Simulation summary

BiPd6Sc12 in Im-3
functional: r²SCAN
L*: 78
a* value: -4
CIE b*: 9
chroma C*: 10

Ni8SbP2 in C2/m
functional: r²SCAN
L*: 76
a* value: 1
CIE b*: 6
chroma C*: 6

GaRhMg2Sr in P4/mmm
functional: r²SCAN
L*: 69
a* value: 0.00
CIE b*: -6
chroma C*: 6

RuMo2Si in Immm
functional: r²SCAN
L*: 80
a* value: 0.00
CIE b*: -1
chroma C*: 1

LaC in C2/m
functional: r²SCAN
L*: 72
a* value: 0.00
CIE b*: 2
chroma C*: 2

GaPd2Ca5 in I4/mcm
functional: r²SCAN
L*: 81
a* value: 4
CIE b*: 1
chroma C*: 4

MoTa7 in Pmmm
functional: r²SCAN
L*: 73
a* value: 3
CIE b*: -2
chroma C*: 4

NH4AgCl3 in P-4m2
functional: r²SCAN
L*: 52
a* value: 15
CIE b*: 51
chroma C*: 53

Pd3Sr2Sb2As in Immm
functional: r²SCAN
L*: 70
a* value: 1
CIE b*: 0.00
chroma C*: 1

Ru2PrGe2 in I4/mmm
functional: r²SCAN
L*: 73
a* value: 2
CIE b*: 7
chroma C*: 7

CaBa4Sb3O12 in Im-3m
functional: r²SCAN
L*: 37
a* value: -1
CIE b*: -5
chroma C*: 5

ZnPdYSi2 in I-4m2
functional: r²SCAN
L*: 75
a* value: 7
CIE b*: 2
chroma C*: 7

Pt6LaCa5 in Cmmm
functional: r²SCAN
L*: 84
a* value: -2
CIE b*: 13
chroma C*: 13

Pd5Pt4Ge4 in I4/m
functional: r²SCAN
L*: 79
a* value: 1
CIE b*: 5
chroma C*: 5

ZnRh4La2Ge3 in P-4m2
functional: r²SCAN
L*: 76
a* value: 0.00
CIE b*: 2
chroma C*: 2

Al8AuRh2 in C2/m
functional: r²SCAN
L*: 78
a* value: 0.00
CIE b*: -2
chroma C*: 2

AuPt8Ca3 in R3m
functional: r²SCAN
L*: 80
a* value: 1
CIE b*: 3
chroma C*: 3

In4ZnRh5 in P4/mmm
functional: r²SCAN
L*: 77
a* value: 1
CIE b*: 5
chroma C*: 5

Y5BTe4 in I4
functional: r²SCAN+rVV10
L*: 60
a* value: -2
CIE b*: -1
chroma C*: 2

Sr2CoPdN in P4/mmm
functional: r²SCAN
L*: 73
a* value: 3
CIE b*: -1
chroma C*: 3

Al2Ti5C2N in R-3m
functional: r²SCAN
L*: 75
a* value: -1
CIE b*: 0.00
chroma C*: 1

GaRh2LaSi in P4/nmm
functional: r²SCAN
L*: 75
a* value: 2
CIE b*: -2
chroma C*: 3

LiMn3S4F2 in P-3m1
functional: r²SCAN+rVV10
L*: 58
a* value: 8
CIE b*: -3
chroma C*: 9

InPt2Ca3 in Immm
functional: r²SCAN
L*: 74
a* value: -1
CIE b*: 1
chroma C*: 1